[PBEsol+SOC] Co₃Pt₂ (space group P3̄m1), ε_biax = +0.75% in the (0001) plane: density of states within about 0.2 eV of the Fermi energy = 0.999 states/eV per atom, maximum spin magnetic moment on a single atom = 1.818 Bohr magnetons, maximum on-site orbital magnetic moment (absolute value) = 0.101 Bohr magnetons
[PET-MAD-S 1.6 (machine-learned potential)] CdSn₄S₂Te₃ (space group I4/mmm): average volume per atom = 28.9 Å3/atom
[rev-vdW-DF2] α-MoCl4 (space group C2/m), on the lattice of NbCl4: density of states within about 0.2 eV of the Fermi energy = 0.567 states/eV per atom, spin polarization ratio near the Fermi energy = 43.12 %, maximum spin magnetic moment on a single atom = 0.672 Bohr magnetons
[PBEsol] AgAlSeSO₈ (space group C2/m), C2/m configuration, 100% heteroatomic pairs (remark: doubtful): hole effective mass mh* harmonically averaged over directions = 5.518 m_e
[LDA] RuO₃ (space group R3̄c): density of states within about 0.4 eV of the Fermi energy = 0.721 states/eV per atom
[HLE17] Fe6In2N (space group P4/mmm): magnetization M = 1.63 μB per atom
[r2SCAN] GeSeTe, sheet, biaxially strained in plane by +1% (remark: doubtful): E_vac − EF = 5.47 eV
[PBEsol] KAsHf₂O₆ (space group Amm2): hole effective mass mh* harmonically averaged over directions = 1.839 m_e